Simulation summary

the gas-phase formation of In(SiH3)Cl2 and SiH3Cl from InCl3 and Si2H6 by silylation was studied in CCSD(T)//ωB97X-D3(BJ) (remark: not checked against measurements), where its reaction enthalpy at 298 K equals -32.2 kJ/mol.
Within ωB97M-V//ωB97X-D3(BJ), the vapor-phase elimination of atomic O from TeOF to give TeF (remark: not checked against measurements) is found to have a bond dissociation energy at 0 K of 3.76 eV.